{"formula": "a free-standing (101) film of 4 cation layers cut from polar orthorhombic (Pca21) ZrO2", "case": "polar axis c, with 1 × (OH⁻ added on the positive face and H⁺ added on the negative face) per 37 Å² cell", "xc": "r²SCAN on r²SCAN+rVV10 geometries", "remark": "not checked against measurements; sensitive to the arrangement of H", "vacuum level step across the film (positive-polarization side minus negative-polarization side) [eV]": -0.19}
{"formula": "unsupported (001) nanosheet comprising 6 cationic layers of orthorhombic Pca21-HfO₂", "case": "[001] polar axis, 1 N per 26 Å² cell replacing O on the positive side, each paired with one H⁺ added to the negative side", "xc": "LDA on r²SCAN+rVV10 geometries", "remark": "not checked against measurements; sensitive to the arrangement of H", "vacuum level step across the film (positive-polarization side minus negative-polarization side) [eV]": 0.54}
{"formula": "unsupported (011) nanosheet comprising 8 cationic layers of orthorhombic Pca21-Hf₀.₅Zr₀.₅O₂", "case": "polar axis c, Hf and Zr in alternate planes, with 1 × (O replaced by NH) on each face per 37 Å² cell, faces named by its polarization as cut", "xc": "LDA on r²SCAN+rVV10 geometries", "remark": "not checked against measurements; the film left that phase as it relaxed, and what it became depends on the search; sensitive to the arrangement of H", "vacuum level step across the film (positive-polarization side minus negative-polarization side) [eV]": -0.03}
{"formula": "a free-standing (0001) film of 6 cation layers cut from wurtzite (P63mc) AlN", "case": "2×2 cell, with 3 × (OH⁻ added on the positive face and H⁺ added on the negative face) per 33 Å² cell", "xc": "r²SCAN on r²SCAN+rVV10 geometries", "remark": "not checked against measurements; sensitive to the arrangement of H", "vacuum level step across the film (positive-polarization side minus negative-polarization side) [eV]": 1.61}